Computed values

Calculations on monoclinic AuAlSb4O12 (#10) (+0.8% equibiaxial strain in (010)) with r2SCAN meta-GGA (remark: doubtful) yield a mean density of states in a window of roughly ±0.4 eV centred on E_F of 0.089 states/eV per atom.
With DFT (PBE), we obtain for InLi7O4 (Pmmm) a mean density of states in a window of roughly ±0.4 eV centred on E_F of 0.227 states/eV per atom.
Calculations on rhombohedral VAl5 (#167) (-1% equibiaxial strain in (0001)) with DFT (PBEsol) yield a mean density of states in a window of roughly ±0.4 eV centred on E_F of 0.397 states/eV per atom.
With PW91, we obtain for orthorhombic SrYCoO4 (#65) (Amm2 ordering, 67% unlike pairs) (remark: doubtful) a mean density of states in a window of roughly ±0.4 eV centred on E_F of 0.354 states/eV per atom, a spin polarization near the Fermi level of -21.69 % and a highest spin magnetic moment among all atomic sites of 0.315 μ_B.